Calculated properties

With r2SCAN, we obtain for V_O + 2 F near the a-HfO$_{2}$/a-In$_{2}$O$_{3}$ interface (d$_{int}$ = 2.0 Å (in a-HfO$_{2}$, from interface #1)) (remark: one site in one model; shallow levels aren't counted) a stable charge with the Fermi level at the VBM of amorphous In2O3 of 1 e and a stable charge with the Fermi level at the CBM of amorphous In2O3 of 0.00 e.